Simulation summary

At the DFT (r2SCAN) level, ThV2O7 in I4/mmm, #139 shows a calculated density of 6.07 g cm⁻³, a decomposition energy ΔEd (compound minus competing phases) of 117 meV/atom and a crystal binding energy relative to isolated atoms of 6.44 eV/atom. When ThV2O7 (α) is measured, the density is 4.6 g/cm³. At the DFT-PBE level, clinocervantite (SbO2) shows a net magnetic moment μ of 0.00 μB/atom. According to hybrid DFT (HSE06), RbAlGe2O6 in C2, #5 has a calculated band-gap energy of 5.57 eV. According to r2SCAN+rVV10, LiLuHgTe3 in R3m has an atomic volume of 31.7 Å³ per atom. At the DFT (r2SCAN) level, CaPt4Pb2 in I4/mcm, #140 shows a calculated density of 13.99 g cm⁻³, a decomposition energy ΔEd (compound minus competing phases) of 201 meV/atom, a crystal binding energy relative to isolated atoms of 4.76 eV/atom and a density of states at the Fermi level of 0.42 per eV per atom. At the DFT (r2SCAN) level, stannite-type Cu2MgSnS4 shows a formation energy from the elements of -0.73 eV/atom. At the G0W0 from HSE06 level, K3HgCl3 in Pm-3m, #221 shows a lowest direct HSE06+G0W0 bandgap of 6.12 eV and a G0W0 offset of the lowest direct gap above the band gap (HSE06 starting point) of 0.16 eV. According to DFT-PBE, Pd7Ga2 in P-1, #2 has a rigidity modulus of 28 GPa and a tensile modulus of 80 GPa. At the DFT (r2SCAN) level, wolframite-type FeNbO4 shows a calculated density of 5.40 g cm⁻³ and a crystal binding energy relative to isolated atoms of 6.13 eV/atom. According to r2SCAN+rVV10, NaTa2O4Cl3 in I4/mmm, #139 has an atomic volume of 18.4 Å³ per atom. At the DFT-PBE level, GaHf4Se8 in F-43m, #216 shows a formation energy from the elements of -1.15 eV/atom. According to r2SCAN+rVV10, TlAuS in Pmma, #51 has a rigidity modulus of 5 GPa and a tensile modulus of 16 GPa. At the DFT (r2SCAN) level, USi in Pnma, #62 (no spin) shows a calculated density of 11.90 g cm⁻³, a crystal binding energy relative to isolated atoms of 5.42 eV/atom and a density of states at the Fermi level of 1.368 per eV per atom. When USi (ζ, orthorhombic, Pnma) is measured, the density is 10.4 g/cm³. At the r2SCAN+rVV10 level, B1 CsBr shows a calculated density of 3.74 g cm⁻³ and a crystal binding energy relative to isolated atoms of 3.14 eV/atom. Measurements on CsBr (CsCl structure, Pm-3m) find a density of 4.45 g/cm³ (293 K, X-ray). Measurements on CsBr (Pm-3m) find a cohesive energy of 591 kJ/mol (heats of formation). At the r2SCAN+rVV10 level, Mg2CdAs2 in Cm, #8 shows an atomic volume of 21.7 Å³ per atom. According to DFT (r2SCAN), Sr2ThO4 in Pbam, #55 has a net magnetic moment μ of 0.00 μB/atom. At the r2SCAN+rVV10 level, In3O4F in C2/m shows a net magnetic moment μ of 0.00 μB/atom. According to r2SCAN+U, Ba2FeUO6 in Fm-3m, #225 has a maximum atomic magnetic moment μ_max of 4.01 μB, a spontaneous magnetization of 0.48 T and a magnetic energy difference ΔE = E_other − EFM (lowest-energy other order) of 19.2 meV per magnetic atom. According to DFT (r2SCAN), YbSb2O4Br in P4/mmm, #123 has an atomic volume of 16.1 Å³ per atom. At the DFT (r2SCAN) level, Li2Fe5S8 in C2, #5 shows a calculated band-gap energy of 0.57 eV. At the r2SCAN+rVV10 level, Bi2ZrS4 in R-3m, #166 shows a formation energy from the elements of -0.76 eV/atom. At the DFT-PBE level, TlTaS3 in Pnma, #62 shows a calculated density of 6.52 g cm⁻³, a decomposition energy ΔEd (compound minus competing phases) of 2 meV/atom and a crystal binding energy relative to isolated atoms of 4.67 eV/atom. At the DFT-PBE level, rock-salt SnAs in Fm-3m shows a calculated density of 6.58 g cm⁻³, a decomposition energy ΔEd (compound minus competing phases) of 10 meV/atom, a crystal binding energy relative to isolated atoms of 3.13 eV/atom and a density of states at the Fermi level of 0.33 per eV per atom. At the DFT (r2SCAN) level, Ta3Pt in Pm-3n, #223 shows an atomic volume of 17.2 Å³ per atom.